DFT results

Task: estimate the r2SCAN result for In₃BAl₂Sb₆ (Pmm2).
Answer: mass density 5.242 g/cm^3, average nearest-neighbour interatomic distance 2.600 Å, lattice parameter a 4.374 Å, b 13.17 Å, lattice parameter c 6.267 Å and average distance from the B site to its 4 nearest neighbors 2.414 Å

Task: estimate the r2SCAN result for Au₃V (Pm3̄m) (remark: doubtful).
Answer: Voigt–Reuss–Hill shear modulus 22.26 GPa, E_VRH 63.21 GPa, ν_VRH 0.420, polycrystalline longitudinal sound velocity 3.215 km s⁻¹, polycrystalline transverse sound velocity 1.195 km s⁻¹ and Debye temperature from elastic constants 156.8 K

Q: What does r2SCAN give for IrPtW₂Mo₃Ti (Pm)?
A: The average distance from the Ir site to its 12 nearest neighbors is 2.783 Å.

Q: What does LDA give for Ga6O (R-3m) (remark: doubtful: it includes the strain energy of another functional's geometry)?
A: The ΔHf is -0.36 eV per atom.

Q: What does revTPSS give for Ti2CrAg (P4/mmm) (on the lattice of Zr2CrAg) (remark: doubtful)?
A: The average band velocity magnitude at EF is 2.518 10⁵ m/s.

Q: What does HSE06 give for Y2Cu4As5 (I4/mmm) (+1.6% uniaxial strain along [110])?
A: The cell volume per atom is 17.9 Å3/atom.

Q: What does PBEsol give for Pt₇Cr₃ (C2/m)?
A: The net spin moment is 0.77 μB/atom.
In the lab, Cr1.2Pt2.8 (alloy, Cu3Au type, Pm-3m) shows a saturation moment per atom of 0.44 μB (300 K).

Task: estimate the PBEsol+D3 result for BaZnGa2Ge (I-4m2) (remark: doubtful: it includes the strain energy of another functional's geometry).
Answer: ΔHf -0.41 eV per atom